Within r2SCAN+U+rVV10, CuPt₂F₁₂ (P1̄) is found to have a n(Cu 3d) per atom summed over filled states of 9.0, a centroid of the occupied Cu 3d PDOS (E_F = 0) of -3.82 eV, a n(Pt 5d) per atom summed over filled states of 7.1, a centroid of the occupied Pt 5d PDOS (E_F = 0) of -4.40 eV, a n(F 2p) per atom summed over filled states of 5.5 and a centroid of the occupied F 2p PDOS (E_F = 0) of -3.54 eV. Within r2SCAN, Ca₂MgIr₄P₃ (P4̄m2) is found to have a shear modulus of 63.8 GPa, a Young's modulus of 169 GPa, a Poisson's ratio (μ) of 0.32, a theoretical density of 9.72 g cm⁻³, a hydrostatic bulk modulus of 159 GPa and an A^U of 0.23.